Calculated properties

- potassium hexabromoselenate(IV) (Fm-3m): r²SCAN+rVV10 B/G 1.98, longitudinal acoustic velocity 2.88 km/s, transverse speed of sound 1.58 km/s, average sound speed v_avg 1.76 km/s, Debye temp. 167 K, minimum lattice contribution to the thermal conductivity 0.34 W/m·K
- CdMn(CO3)2 (R-3): r²SCAN+U B/G 2.63, longitudinal acoustic velocity 6.12 km/s, transverse speed of sound 3.08 km/s, average sound speed v_avg 3.45 km/s, Debye temp. 464 K, minimum lattice contribution to the thermal conductivity 1.4 W/m·K
- MnZn2Ga (P4/mmm): DFT (r2SCAN) (remark: metallic, and in good metals electrons carry most of the heat) B/G 1.63, longitudinal acoustic velocity 4.66 km/s, transverse speed of sound 2.70 km/s, average sound speed v_avg 3.00 km/s, Debye temp. 371 K, minimum lattice contribution to the thermal conductivity 0.97 W/m·K
- Ba2SiN2 (Cmce): DFT (r2SCAN) (remark: metallic, and in good metals electrons carry most of the heat) B/G 2.63, longitudinal acoustic velocity 3.99 km/s, transverse speed of sound 2.00 km/s, average sound speed v_avg 2.25 km/s, Debye temp. 239 K, minimum lattice contribution to the thermal conductivity 0.57 W/m·K
- Hf2Ni3Si4 (Cmce): DFT (r2SCAN) (remark: metallic, and in good metals electrons carry most of the heat) B/G 1.84, longitudinal acoustic velocity 6.07 km/s, transverse speed of sound 3.41 km/s, average sound speed v_avg 3.79 km/s, Debye temp. 477 K, minimum lattice contribution to the thermal conductivity 1.3 W/m·K
- Sn6As2Te3Se (C2/m): r²SCAN+rVV10 (remark: metallic, and in good metals electrons carry most of the heat) B/G 2.35, longitudinal acoustic velocity 3.65 km/s, transverse speed of sound 1.90 km/s, average sound speed v_avg 2.13 km/s, Debye temp. 209 K, minimum lattice contribution to the thermal conductivity 0.45 W/m·K
- SrCaTe2 (P63/mmc): r²SCAN+rVV10 B/G 1.67, longitudinal acoustic velocity 3.87 km/s, transverse speed of sound 2.23 km/s, average sound speed v_avg 2.47 km/s, Debye temp. 226 K, minimum lattice contribution to the thermal conductivity 0.44 W/m·K
- C13H12O4 (P2_1): r²SCAN+rVV10 B/G 2.24, longitudinal acoustic velocity 3.72 km/s, transverse speed of sound 1.97 km/s, average sound speed v_avg 2.20 km/s, Debye temp. 317 K, minimum lattice contribution to the thermal conductivity 1.0 W/m·K
- CaYAg4 (Cmmm): DFT (r2SCAN) (remark: metallic, and in good metals electrons carry most of the heat) B/G 2.60, longitudinal acoustic velocity 3.78 km/s, transverse speed of sound 1.91 km/s, average sound speed v_avg 2.14 km/s, Debye temp. 229 K, minimum lattice contribution to the thermal conductivity 0.55 W/m·K
- Ti4MnCo5 (P4/mmm): DFT (r2SCAN) (remark: metallic, and in good metals electrons carry most of the heat) B/G 1.73, longitudinal acoustic velocity 6.44 km/s, transverse speed of sound 3.68 km/s, average sound speed v_avg 4.09 km/s, Debye temp. 517 K, minimum lattice contribution to the thermal conductivity 1.4 W/m·K
- YAu4Zn2 (I4/mmm): DFT (r2SCAN) (remark: metallic, and in good metals electrons carry most of the heat) B/G 5.01, longitudinal acoustic velocity 3.45 km/s, transverse speed of sound 1.37 km/s, average sound speed v_avg 1.55 km/s, Debye temp. 176 K, minimum lattice contribution to the thermal conductivity 0.50 W/m·K
- LaCo12B6 (R-3m): DFT (r2SCAN) (remark: metallic, and in good metals electrons carry most of the heat) B/G 1.73, longitudinal acoustic velocity 6.82 km/s, transverse speed of sound 3.90 km/s, average sound speed v_avg 4.33 km/s, Debye temp. 599 K, minimum lattice contribution to the thermal conductivity 1.8 W/m·K
- Zr3PdPt2In2Al (Amm2): DFT (r2SCAN) (remark: metallic, and in good metals electrons carry most of the heat) B/G 2.18, longitudinal acoustic velocity 4.85 km/s, transverse speed of sound 2.59 km/s, average sound speed v_avg 2.89 km/s, Debye temp. 323 K, minimum lattice contribution to the thermal conductivity 0.79 W/m·K
- NiVF6 (P-1): r²SCAN+U B/G 0.89, longitudinal acoustic velocity 4.50 km/s, transverse speed of sound 3.02 km/s, average sound speed v_avg 3.30 km/s, Debye temp. 429 K, minimum lattice contribution to the thermal conductivity 1.1 W/m·K
- CaMnF5 (C2/c): r²SCAN+U B/G 2.85, longitudinal acoustic velocity 5.96 km/s, transverse speed of sound 2.92 km/s, average sound speed v_avg 3.28 km/s, Debye temp. 400 K, minimum lattice contribution to the thermal conductivity 1.1 W/m·K
- ZnBe3O4 (I-42m): DFT (r2SCAN) B/G 1.76, longitudinal acoustic velocity 9.30 km/s, transverse speed of sound 5.29 km/s, average sound speed v_avg 5.88 km/s, Debye temp. 878 K, minimum lattice contribution to the thermal conductivity 2.8 W/m·K
- Mn6NiPdN2 (P4/mmm): DFT (r2SCAN) (remark: metallic, and in good metals electrons carry most of the heat) B/G 1.70, longitudinal acoustic velocity 5.84 km/s, transverse speed of sound 3.35 km/s, average sound speed v_avg 3.72 km/s, Debye temp. 482 K, minimum lattice contribution to the thermal conductivity 1.3 W/m·K
- dipotassium dimolybdate (P-1): DFT (r2SCAN) B/G 2.07, longitudinal acoustic velocity 3.85 km/s, transverse speed of sound 2.08 km/s, average sound speed v_avg 2.33 km/s, Debye temp. 275 K, minimum lattice contribution to the thermal conductivity 0.70 W/m·K
- Ba4Co6F19 (C2): r²SCAN+U B/G 2.29, longitudinal acoustic velocity 4.56 km/s, transverse speed of sound 2.40 km/s, average sound speed v_avg 2.68 km/s, Debye temp. 327 K, minimum lattice contribution to the thermal conductivity 0.88 W/m·K
- C16H17NO2S (P2_1): r²SCAN+rVV10 B/G 2.93, longitudinal acoustic velocity 3.43 km/s, transverse speed of sound 1.66 km/s, average sound speed v_avg 1.87 km/s, Debye temp. 264 K, minimum lattice contribution to the thermal conductivity 0.85 W/m·K
- CrSb(PO4)2 (P2_1/m): r²SCAN+U B/G 1.70, longitudinal acoustic velocity 5.26 km/s, transverse speed of sound 3.02 km/s, average sound speed v_avg 3.35 km/s, Debye temp. 429 K, minimum lattice contribution to the thermal conductivity 1.2 W/m·K
- Sc2In3 (P4/m): DFT (r2SCAN) (remark: metallic, and in good metals electrons carry most of the heat) B/G 1.65, longitudinal acoustic velocity 4.41 km/s, transverse speed of sound 2.56 km/s, average sound speed v_avg 2.84 km/s, Debye temp. 299 K, minimum lattice contribution to the thermal conductivity 0.66 W/m·K
- V2Ni2Rh (C2/m): DFT (r2SCAN) (remark: metallic, and in good metals electrons carry most of the heat) B/G 2.56, longitudinal acoustic velocity 6.21 km/s, transverse speed of sound 3.15 km/s, average sound speed v_avg 3.53 km/s, Debye temp. 456 K, minimum lattice contribution to the thermal conductivity 1.3 W/m·K
- YScNi2B2C2 (P4mm): DFT (r2SCAN) (remark: metallic, and in good metals electrons carry most of the heat) B/G 1.93, longitudinal acoustic velocity 7.41 km/s, transverse speed of sound 4.11 km/s, average sound speed v_avg 4.57 km/s, Debye temp. 606 K, minimum lattice contribution to the thermal conductivity 1.7 W/m·K
- Ag3Bi3SnSe8 (R-3m): r²SCAN+rVV10 B/G 2.51, longitudinal acoustic velocity 3.43 km/s, transverse speed of sound 1.75 km/s, average sound speed v_avg 1.96 km/s, Debye temp. 198 K, minimum lattice contribution to the thermal conductivity 0.44 W/m·K
- In2CrZr2Se6 (C2/m): r²SCAN+rVV10 B/G 2.04, longitudinal acoustic velocity 3.29 km/s, transverse speed of sound 1.79 km/s, average sound speed v_avg 2.00 km/s, Debye temp. 201 K, minimum lattice contribution to the thermal conductivity 0.44 W/m·K
- Ba2LaAlTe5 (Cmc2_1): r²SCAN+rVV10 B/G 1.94, longitudinal acoustic velocity 3.12 km/s, transverse speed of sound 1.73 km/s, average sound speed v_avg 1.92 km/s, Debye temp. 172 K, minimum lattice contribution to the thermal conductivity 0.33 W/m·K
- Mg4RhPdSi2 (P-6m2): DFT (r2SCAN) (remark: metallic, and in good metals electrons carry most of the heat) B/G 1.49, longitudinal acoustic velocity 6.37 km/s, transverse speed of sound 3.79 km/s, average sound speed v_avg 4.20 km/s, Debye temp. 487 K, minimum lattice contribution to the thermal conductivity 1.2 W/m·K
- La3YNi4 (Pmm2): DFT (r2SCAN) (remark: metallic, and in good metals electrons carry most of the heat) B/G 3.71, longitudinal acoustic velocity 3.40 km/s, transverse speed of sound 1.51 km/s, average sound speed v_avg 1.71 km/s, Debye temp. 181 K, minimum lattice contribution to the thermal conductivity 0.45 W/m·K
- FePt3Al (C2/c): DFT (r2SCAN) (remark: metallic, and in good metals electrons carry most of the heat) B/G 3.02, longitudinal acoustic velocity 4.50 km/s, transverse speed of sound 2.16 km/s, average sound speed v_avg 2.43 km/s, Debye temp. 297 K, minimum lattice contribution to the thermal conductivity 0.83 W/m·K
- Cs2RbLaF6 (P2_1/c): DFT (r2SCAN) B/G 3.10, longitudinal acoustic velocity 3.11 km/s, transverse speed of sound 1.48 km/s, average sound speed v_avg 1.66 km/s, Debye temp. 172 K, minimum lattice contribution to the thermal conductivity 0.41 W/m·K
- CrNi9Si2 (P4/mmm): DFT (r2SCAN) (remark: metallic, and in good metals electrons carry most of the heat) B/G 2.13, longitudinal acoustic velocity 6.63 km/s, transverse speed of sound 3.56 km/s, average sound speed v_avg 3.98 km/s, Debye temp. 540 K, minimum lattice contribution to the thermal conductivity 1.6 W/m·K